Q: What does SOGGA11 give for PbSn$_3$Se$_2$S$_2$ [Cmmm]?
A: The shear modulus (Hill average) is 30.61 GPa, the Young's modulus (Hill average) is 79.30 GPa, the highest zone-centre vibration of the computed cell is 217.0 cm⁻¹, the Poisson's ratio (Hill average) is 0.296, the longitudinal speed of sound in a polycrystal is 4.029 km/s and the transverse speed of sound in a polycrystal is 2.171 km/s.

Q: What does rVV10 give for MgNb2O2F8 [C2/m]?
A: The shear modulus (Hill average) is 8.68 GPa, the Young's modulus (Hill average) is 23.20 GPa, the highest zone-centre vibration of the computed cell is 990.3 cm⁻¹ and the Poisson's ratio (Hill average) is 0.337.

Task: estimate the PET-OMAD-S (machine-learned potential) result for Hf$_3$MoN$_4$ [Pmm2].
Answer: shear modulus (Hill average) 146.0 GPa, Young's modulus (Hill average) 369.8 GPa, Poisson's ratio (Hill average) 0.267, longitudinal speed of sound in a polycrystal 5.928 km/s, transverse speed of sound in a polycrystal 3.343 km/s and elastic Debye temperature 498.9 K

Q: What does MACE-MPA-0 (machine-learned potential) give for Nb4Ag3 [P6/mmm]?
A: The shear modulus (Hill average) is 38.94 GPa, the Young's modulus (Hill average) is 106.6 GPa, the elastic constant C11 is 197.2 GPa, the elastic constant C12 is 118.7 GPa, the elastic constant C13 is 91.44 GPa and the elastic constant C33 is 221.3 GPa.